reduced-density amorphous InGaZnO₄ (ρ = 4.75 g cm⁻³), In atom (neighbours O at 2.06, 2.07, 2.12, 2.20 and 2.21 Å; nearest metal Ga at 2.92 Å; 2.49 Å from the defect) at an O vacancy holding two H (charge +1; as two H on metals; the missing O was bonded to 2 In and 1 Ga; nearest metals Ga at 1.7 Å, In at 2.0 Å, In at 2.4 Å, Ga at 3.3 Å and Zn at 3.9 Å)
functional: LAK on r²SCAN geometries
remark: a learned potential made the glass; the structure isn't a minimum in HSE06; this form is never the stable one in HSE06
local s spin magnetization inside the PAW sphere: -0.005 electrons
on-site p spin magnetisation within the PAW radius: -0.003 electrons
d spin density integrated over the atom's PAW sphere: 0.003 electrons